r2SCAN+rVV10 predicts that SrCaIrZn (space group R3m) has a permittivity at 633 nm (ε1) of -3.4 and a permittivity at 633 nm (ε2) of 12.

r²SCAN predicts that hexagonal LaRh₃Sn₂ (space group P6mm, hexagonal) has a permittivity at 633 nm (ε1) of -3.3 and a permittivity at 633 nm (ε2) of 15.